Computed values

When CoRuNi4Cu6 (space group Cm, No. 8) is calculated with HSE12s (remark: doubtful: it includes the strain energy of another functional's geometry), the energy relative to the composition-weighted average of RuNi2Cu3 and CoNi2Cu3 in their Pm forms is -162.1 meV per atom.